We ran DD-RSH-CAM with spin-orbit coupling on AlCd$_{2}$AgTe$_{4}$ in #121 and found that its calculated bandgap energy is 1.98 eV.
We ran optB86b-vdW on chalcopyrite MgGeAs$_{2}$ and found that its density ρ is 4.10 g/cm³ and its decomposition energy ΔE$_{d}$ (compound minus competing phases) is 25 meV per atom.
When TaKB$_{2}$O$_{6}$ in #31 is calculated with r2SCAN, the self-trapped hole level depth is 2.82 eV and the self-trapping energy for holes is 1.107 eV.
We ran r2SCAN on GaCu$_{4}$P$_{10}$ in #160 and found that its density ρ is 4.16 g/cm³, its decomposition energy ΔE$_{d}$ (compound minus competing phases) is 64 meV per atom, its E$_{coh}$ per atom is 3.63 eV per atom and its total DOS at the Fermi energy is 0.29 per eV per atom.
We ran DD-RSH-CAM with spin-orbit coupling on orthorhombic Bi$_{2}$SiO$_{5}$ in #36 and found that its calculated bandgap energy is 4.65 eV.
When the H interstitial in GaCd$_{2}$CuSe$_{4}$ in #121 is calculated with the study of a defect (r2SCAN+rVV10, against HSE06's band edges), the formation energy of the defect with the Fermi level at mid-gap, under growth conditions that favour it is 1.44 eV.
When Bi$_{3}$SmO$_{6}$ in #146 is calculated with r2SCAN, the shear modulus is 17 GPa and the modulus of elasticity is 47 GPa.
When InZn$_{2}$AgS$_{4}$ in #82 is calculated with DD-r2SCANH with spin-orbit coupling, the difference between the lowest direct and fundamental band gaps (E$_{dir}$ − E$_{g}$) in DD-r2SCANH is 0.00 eV.